DFT results

Formula	Space group	Case	Functional	Calculated E_gap [eV]	expt.
Cs₃BrI₂	P4/mmm	(001) biaxial strain, ε_∥ = +1.5%, ε_⊥ = 0	LDA	3.54	-
InAlO₃	R3̄c	-	r²SCAN+D3(BJ)	2.85	-
cubic LaAlO₃	Pm3̄m	(110)-plane biaxial strain: +3%	GW (G₀W₀@PBEsol)	4.52	unstrained LaAlO3 (perovskite, R-3c): band gap = 5.6 eV
HgZn3S2Se2	P3m1	-	PBEsol	0.69	-
NbWS₂Te₂	P3m1	+0.5% uniaxial strain parallel to [11̄00]	LDA	0.00	-
ZnHgBr₄	-	sheet, +3.6% in-plane biaxial strain	LDA	1.92	-
MgZnO₂	Cm	(001)-plane biaxial strain: +1.5%	HSE06@PBE	3.63	Mg0.5Zn0.5O (alloy): band gap = 4.5 eV (film)
Mg₃Cd₃SeTe₅	P3m1	(101̄0)-plane biaxial strain: +2.4%	PBE0@PBE	1.91	-